DFT results

With rSCAN, we obtain for CoCuSi2 (No. 31) a density of states N(E) averaged over approximately EF ± 0.2 eV of 0.374 states/eV per atom.